{"compound": "silicon grain-boundary diffusion along the CSL Σ5 (210)[001] symmetric tilt boundary in face-centred cubic copper", "method": "GGA-PBEsol", "remark": "the same calculation in r2SCAN missed its lab check", "energy change on segregation from the lowest-energy site in bulk Cu (negative if energetically favourable) [eV]": -0.38}